{"compound": "ScTi₂Co₃", "space_group": "No. 123", "method": "DFT (r2SCAN)", "atomic volume [Å^3/atom]": 14}